First-principles data

Compound  Symmetry  Theory  Result  experiment
Zr2B2C  R-3m  r²SCAN  density 6.28 g/cm3; formation energy with respect to competing phases 35 meV atom⁻¹; cohesive energy 7.28 eV per atom; density of states at the Fermi level 0.09 per eV per atom  -
VRbTeO6  P41  r²SCAN  density 4.75 g/cm3; formation energy with respect to competing phases 21 meV atom⁻¹; cohesive energy 4.61 eV per atom  -
CuAsSe  Pnma  r²SCAN  density 5.62 g/cm3; cohesive energy 3.27 eV per atom; density of states at the Fermi level 0.087 per eV per atom  CuAsSe (Pbcn): density 5.5 g/cm³ (single crystal, measured density)
Mg4LiSb3  R-3m  r2SCAN+rVV10  density 3.86 g/cm3; cohesive energy 2.71 eV per atom  -
CdCuAcSe3  Cmcm  r²SCAN  density 7.40 g/cm3; cohesive energy 3.91 eV per atom  -
Al2CaSe4  Cccm  r²SCAN  density 3.83 g/cm3; formation energy with respect to competing phases 6 meV atom⁻¹; cohesive energy 4.17 eV per atom  -
Ru2HfSi2  I4/mmm  r²SCAN  density 9.47 g/cm3; cohesive energy 6.44 eV per atom; density of states at the Fermi level 0.29 per eV per atom  -
AuAgRa  I41md  r²SCAN  density 9.47 g/cm3; formation energy with respect to competing phases 12 meV atom⁻¹; cohesive energy 3.09 eV per atom; density of states at the Fermi level 0.40 per eV per atom  -
SrAgO2  P4/mmm  r2SCAN+rVV10  density 6.47 g/cm3; formation energy with respect to competing phases -8 meV atom⁻¹; cohesive energy 4.42 eV per atom; density of states at the Fermi level 0.15 per eV per atom  -
Lu2OsCF2  Immm  r2SCAN+rVV10  density 11.67 g/cm3; formation energy with respect to competing phases 69 meV atom⁻¹; cohesive energy 6.74 eV per atom; density of states at the Fermi level 0.25 per eV per atom  -
Pt4Pd3Ir3H2  P-4m2  r²SCAN  density 17.95 g/cm3; formation energy with respect to competing phases 21 meV atom⁻¹; cohesive energy 5.11 eV per atom; density of states at the Fermi level 0.90 per eV per atom  -
BaSrAl4  F-43m  PBE  density 3.73 g/cm3; formation energy with respect to competing phases 28 meV atom⁻¹; cohesive energy 3.10 eV per atom; density of states at the Fermi level 0.54 per eV per atom  -